DFT results

Calculations on the gas-phase dissociation W(NtBu)2(NMe2)2⁺ → W(NtBu)2(NMe2) + NMe2⁺ with ωB97M-V//ωB97X-D3(BJ) (remark: not checked against measurements; a ground state's spin is unsure; the ion is taken intact, though it has a lower isomer) yield a reaction energy for dissociation at 0 K of 5.31 eV. Calculations on the gas-phase dissociation WO2(OMe)⁻ → WO(OMe) + O⁻ with ωB97M-V//ωB97X-D3(BJ) (remark: not checked against measurements) yield a reaction energy for dissociation at 0 K of 7.76 eV. With ωB97M-V//ωB97X-D3(BJ), we obtain for the reaction CFClBr2⁺(g, rearranged) → CFClBr⁺(g) + Br(g) (remark: not checked against measurements) a reaction energy for dissociation at 0 K of 0.13 eV. With ωB97M-V//ωB97X-D3(BJ), we obtain for the gas-phase dissociation BClI⁺ → BCl + I⁺ (remark: not checked against measurements) a reaction energy for dissociation at 0 K of 5.08 eV. With ωB97M-V//ωB97X-D3(BJ), we obtain for the gas-phase dissociation SeI4⁻ (rearranged) → SeI3 + I⁻ (remark: not checked against measurements) a reaction energy for dissociation at 0 K of 1.51 eV. With ωB97M-V//ωB97X-D3(BJ), we obtain for the gas-phase dissociation HNsBu2⁺ → CH3CH2CH(CH3)NHC(CH3)CH2CH3⁺ + H (parent molecule: di-sec-butylamine) (remark: not checked against measurements) a reaction energy for dissociation at 0 K of 0.80 eV. With ωB97M-V//ωB97X-D3(BJ), we obtain for the gas-phase dissociation SnH2⁻ → SnH + H⁻ (remark: not checked against measurements) a reaction energy for dissociation at 0 K of 2.96 eV. With ωB97M-V//ωB97X-D3(BJ), we obtain for SiCl2I⁺ formation from gaseous SiHCl2I⁺ by neutral loss of H (remark: not checked against measurements) a reaction energy for dissociation at 0 K of 1.64 eV. With ωB97M-V//ωB97X-D3(BJ), we obtain for the gas-phase dissociation SeMe(SMe)⁻ → Se(SMe)⁻ + CH3 (remark: not checked against measurements) a reaction energy for dissociation at 0 K of 0.85 eV. Calculations on the dissociation of GeH2(OH)⁻ into GeH(OH)⁻ and H in the gas phase with ωB97M-V//ωB97X-D3(BJ) (remark: not checked against measurements) yield a reaction energy for dissociation at 0 K of 2.93 eV. With ωB97M-V//ωB97X-D3(BJ), we obtain for the CHClI + Cl⁺ dissociation channel of isolated CHCl2I⁺ (remark: not checked against measurements) a reaction energy for dissociation at 0 K of 6.41 eV. With ωB97M-V//ωB97X-D3(BJ), we obtain for the gas-phase dissociation SF2Br⁻ → SFBr + F⁻ (remark: not checked against measurements) a reaction energy for dissociation at 0 K of 2.34 eV. With ωB97M-V//ωB97X-D3(BJ), we obtain for the gas-phase dissociation Zn(dmae)⁺ → Zn⁺ + dmae (dmae: 2-dimethylaminoethoxo) (remark: not checked against measurements; the ion is at best metastable) a reaction energy for dissociation at 0 K of 4.49 eV. With ωB97M-V//ωB97X-D3(BJ), we obtain for the gas-phase dissociation n-C4F9⁻ → 1-C4F8 + F⁻ (parent molecule: nonafluorobutyl radical) (remark: not checked against measurements) a reaction energy for dissociation at 0 K of 1.25 eV. Calculations on the reaction B(SiCl3)Cl2⁺(g) → BCl2(g) + SiCl3⁺(g) with ωB97M-V//ωB97X-D3(BJ) (remark: not checked against measurements) yield a reaction energy for dissociation at 0 K of 1.65 eV. Calculations on the gas-phase dissociation Mo(iPrCp)2H⁻ → Mo(iPrCp)H⁻ + iPrCp with ωB97M-V//ωB97X-D3(BJ) (remark: not checked against measurements; a ground state's spin is unsure) yield a reaction energy for dissociation at 0 K of 4.87 eV. With ωB97M-V//ωB97X-D3(BJ), we obtain for the gas-phase dissociation AlMe2(OSiH3)⁻ → AlMe(OSiH3) + CH3⁻ (remark: not checked against measurements) a reaction energy for dissociation at 0 K of 3.57 eV. Calculations on the gas-phase dissociation Me2SO⁺ → CH3SO⁺ + CH3 (parent molecule: dimethyl sulfoxide) with ωB97M-V//ωB97X-D3(BJ) (remark: not checked against measurements) yield a reaction energy for dissociation at 0 K of 2.47 eV. With ωB97M-V//ωB97X-D3(BJ), we obtain for the gas-phase dissociation GaH2(OMe)⁺ → GaH2⁺ + OCH3 (remark: not checked against measurements) a reaction energy for dissociation at 0 K of 1.55 eV. Calculations on the gas-phase dissociation TiCl(NMe2)⁻ → TiCl⁻ + NMe2 with ωB97M-V//ωB97X-D3(BJ) (remark: not checked against measurements; a ground state's spin is unsure) yield a reaction energy for dissociation at 0 K of 3.12 eV. With ωB97M-V//ωB97X-D3(BJ), we obtain for the reaction WF3(NH2)⁺(g) → WF3(g) + NH2⁺(g) (remark: not checked against measurements; a ground state's spin is unsure) a reaction energy for dissociation at 0 K of 7.09 eV. Calculations on the gas-phase dissociation SnMe2F2⁺ → SnMe2F + F⁺ with ωB97M-V//ωB97X-D3(BJ) (remark: not checked against measurements) yield a reaction energy for dissociation at 0 K of 12.47 eV. With ωB97M-V//ωB97X-D3(BJ), we obtain for the gas-phase fragmentation of the rearranged CoClBr2⁺ cation to Br⁺ and neutral CoClBr (remark: not checked against measurements; unsure, as CCSD(T) disagrees; an electronic state is unsure) a reaction energy for dissociation at 0 K of 3.12 eV. With ωB97M-V//ωB97X-D3(BJ), we obtain for the gas-phase dissociation CuCl(CNMe)⁺ → Cu(CNMe)⁺ + Cl (CNMe: methyl isocyanide) (remark: not checked against measurements; unsure, as CCSD(T) disagrees; the double hybrid and the other functionals disagree) a reaction energy for dissociation at 0 K of 1.62 eV.